DFT results

B_1 on monolayer MoS2 by r2SCAN+rVV10 (remark: not checked against measurements; one such structure, met by chance) → E_ad from the free atom, after surface incorporation or rearrangement -3.442 eV
single Mo atom adsorbed on the Cu(100) surface at 1/4 ML N coverage by r2SCAN+rVV10 (remark: this method missed its lab check on metal adatoms; the added element's arrangement is assumed; one such structure, met by chance) → E_ad from the free atom, after surface incorporation or rearrangement -4.881 eV
a single Ir adatom on Ir(111) with Bi in a quarter of its top layer by r2SCAN+rVV10 (remark: this method missed its lab check on metal adatoms; the added element's arrangement is assumed; one such structure, met by chance) → E_ad from the free atom, after surface incorporation or rearrangement -8.826 eV
adsorbed Ir monomer on clean W2N(001) in the tetragonal β-Mo2N-type phase by rev-vdW-DF2 (remark: the same calculation in r2SCAN+rVV10 missed its lab check on metal adatoms; the surface is metastable, as it has a lower form; one such structure, met by chance) → E_ad from the free atom, after surface incorporation or rearrangement -7.492 eV